Calculated properties

first transition state (TS1) along the pathway by which HCl breaks the Al–N bond of Al(OH)2(H2O)-NHAl(OH)2(H2O) (a cluster representing AlN) in water, 3 further explicit waters, etchant at 1 mol/L, its parts already together, a path on which the metal first binds the new group; at this point: Al-Cl forms by ωB97M-V/SMD//B3LYP-D4 → Wiberg bond order (WBO) of the aluminum–nitrogen bond to the leaving group 0.45, IAO net charge q(Al) of the central atom 1.46 e, leaving N atom charge (IAO) -1.05 e, Al-Cl Wiberg bond order (forming bond) 0.29
Al3Sc (scandium trialuminide) (Pm-3m), O hopping between interstitial positions, at the top of the highest barrier on the 3D diffusion pathway, 3 Al and 2 Sc neighboring O by r2SCAN meta-GGA → shortest O-Al interatomic distance 1.82 Å, shortest O-Sc interatomic distance 2.19 Å, distance between the O atom and the closest Al site of the perfect lattice 1.63 Å, jump length of O 1.03 Å
an adatom of H on free-standing monolayer arsenene (buckled honeycomb) by HSE06 hybrid DFT (remark: such sites, shapes and spins missed their lab check) → height of hydrogen above the surface atomic plane of the 2D layer (charge state 0) 1.28 Å, Bader charge of the H atom in charge state 0 -0.25 e, net spin polarization N_↑ − N_↓ in the -1 charge state 0.0 μB, shortest H–As bond length, charge state -1 1.56 Å, height of hydrogen above the surface atomic plane of the 2D layer (charge state -1) 1.21 Å, Bader charge of the H atom in charge state -1 -0.29 e
2-atom Au cluster on Si(100)-(2×1):H with one H on each dimer atom, most stable structure found, including reactions with the surface by HSE06+D3(BJ)//r²SCAN+rVV10 (remark: the same calculation in r2SCAN+rVV10 missed its lab check; it reacts with the surface, and a lower structure may well be missing) → energy released per atom when isolated adatoms aggregate into the cluster (positive if exothermic) 0.50 eV, Eb/n relative to isolated gas-phase atoms (positive = bound) 2.57 eV
a-Al2O3/a-InGaZnO4 interface with a nearby oxygen vacancy, 3-coordinated site (all Al) in amorphous Al2O3, 3.1 Å away from interface 2 by HISS (remark: one site in one model; one charge is only metastable; the same calculation in HSE06 missed its lab check) → (+1/0) charge transition level above the a-InGaZnO4 VBM 4.26 eV
layered hexagonal (held flat) GaN with Sb on 8.33% of the cation sites, stress-free, one quasi-random Ga44Sb4N48 cell by HSE06 on r²SCAN+rVV10 geometries (remark: this method missed its lab check) → calculated band gap Eg (counting any defect levels) 1.40 eV
the gas-phase reaction [Ga(SH)3]2 → 2 Ga(SH)3 by r²SCAN-D4//PBE0-D3(BJ) (remark: not checked against measurements) → dissociation enthalpy (T = 298 K) 91.0 kJ mol⁻¹
gas-phase reaction SiMe3(iBu) → SiHMe3 + Me2C=CH2 by transition-state theory on CCSD(T)//PBE0-D3(BJ) (remark: not checked against measurements) → log10 k_uni (s⁻¹) in the high-pressure limit at 200 °C -25.1, log10 k_uni (s⁻¹) in the high-pressure limit at 300 °C -18.5, log10 k_uni (s⁻¹) in the high-pressure limit at 400 °C -13.8
single cobalt adatom on a pseudomorphic nickel monolayer on cobalt (0001) by RPBE (remark: not checked against measurements; the added element's arrangement is assumed) → activation energy for adatom hopping along the easiest direction 0.100 eV
gas-phase dissociation tBuI⁺ → tBu + I⁺, parent molecule: tert-butyl iodide by ωB97M-V//ωB97X-D3(BJ) (remark: not checked against measurements) → reaction energy for dissociation at 0 K 3.78 eV
cubic diamond (carbon), point defect Mg_C, lowest-energy configuration for each charge state by HSE06 hybrid DFT → hydrostatic strain-induced shift in formation energy for charge state q = 0 at ΔV/V = -1.5% 471 meV, hydrostatic strain-induced shift in formation energy for charge state q = 0 at ΔV/V = +1.5% -463 meV, ΔEf at -2% biaxial strain in the (001) plane, lowest-energy defect orientation, q = 0 975 meV, ΔEf at +2% biaxial strain in the (001) plane, lowest-energy defect orientation, q = 0 -1187 meV, strain-induced shift in formation energy for the lowest-energy defect orientation, uniaxial stress along [110], -1% strain, q = 0 247 meV, strain-induced shift in formation energy for the lowest-energy defect orientation, uniaxial stress along [110], +1% strain, q = 0 -326 meV
amorphous SiO2 with 4.1 OH per nm², reaction O-H* + HfCp2Cl2 → O-Hf(C5H5)Cl2* + CpH (HfCp2Cl2 = dichlorobis(cyclopentadienyl)hafnium) at a full inhibitor layer of bis(dimethylamino)dimethylsilane (bound by SiMe2(NMe2)2 + H* → SiC4H12N* + C2H7N; 2.1 per nm²), 1.45 nm² cell by r²SCAN+rVV10 (remark: not checked against measurements; one patch of a glass that a learned potential made; the slab has a lower form) → ETS relative to the separated reactants 1.51 eV, activation barrier from the adsorbed state 2.37 eV, ΔETS, inhibited minus uninhibited surface, each at its best site 1.44 eV, energy change of reaction from isolated reactants to adsorbed products 0.97 eV, reaction energy from the separated reactants to the separated products 0.44 eV